## Pd<sub>3</sub>PtIn<sub>4</sub> in No. 146
DFT (r2SCAN) results
nearest neighbours (Pd–In): 2.74 Å
nearest neighbours (Pt–In): 2.75 Å

## CsBa(CO<sub>3</sub>)F in No. 187
DFT (r2SCAN) results
shear modulus: 16.9 GPa
Young's modulus: 44.5 GPa
Poisson ratio: 0.32
density: 4.18 g/cm³
hydrostatic bulk modulus: 41.1 GPa
universal anisotropy index: 0.68

## Au<sub>2</sub>NbAl in No. 123
DFT (r2SCAN) results
shear modulus: 55.0 GPa
Young's modulus: 149 GPa
Poisson ratio: 0.35
density: 12.8 g/cm³
hydrostatic bulk modulus: 170 GPa
universal anisotropy index: 1.2

## Rh<sub>2</sub>IrGa<sub>8</sub> in No. 12
DFT (r2SCAN) results
remark: metallic, and in good metals electrons carry most of the heat
bulk over shear modulus: 2.63
longitudinal sound speed: 4.62 km/s
transverse sound speed: 2.32 km/s
mean sound speed: 2.60 km/s
Debye temperature: 309 K
minimum lattice thermal conductivity: 0.82 W/(m K)

## HfTi<sub>5</sub>In<sub>6</sub> in No. 71
DFT (r2SCAN) results
formation energy: -0.26 eV/atom

## HfRuAl<sub>3</sub> in No. 221
DFT (r2SCAN) results
volume: 16.1 Å³/atom

## Rb2Bi(IO3)5 in Aem2
DFT (r2SCAN) results
mean Bader charge (Rb): 0.89 e
mean Bader charge (Bi): 2.12 e
mean Bader charge (I): 2.69 e
mean Bader charge (O): -1.16 e

## Rb<sub>4</sub>OsO<sub>4</sub> in No. 87
DFT (r2SCAN) results
electron density of states mass: 15 m_e
effective density of conduction states at 300 K: 1.4e+21 per cm³
distance to the next conduction band of its spin: 0.56 eV
hole density of states mass: 38 m_e
effective density of valence states at 300 K: 5.8e+21 per cm³
distance to the next valence band of its spin: 0.00 eV

## CrNb2O6 in P42/mnm
r2SCAN+U results
mean electron effective mass: 1.80 m_e

## BaY(PO<sub>4</sub>)<sub>2</sub> in No. 12
DFT (r2SCAN) results
volume: 15.9 Å³/atom

## DyIrGe<sub>2</sub> in No. 71
DFT (r2SCAN) results
bulk modulus: 136 GPa

## Fr3MnH6 in Fm-3m
hybrid DFT (HSE06) results
calculated gap of one spin: 4.24 eV

## CmTe<sub>2</sub>O<sub>5</sub>Br in No. 139
r2SCAN+rVV10 results
formation energy: -1.83 eV/atom

## CrCm<sub>2</sub>O<sub>6</sub> in No. 15
DFT (r2SCAN) results
volume: 13.2 Å³/atom

## Pd<sub>3</sub>Pt<sub>4</sub>Cu in No. 12
DFT (r2SCAN) results
formation energy: -0.07 eV/atom

## CaCuP4O12 in C2/c
r2SCAN+U results
net magnetic moment: 0.00 μB/atom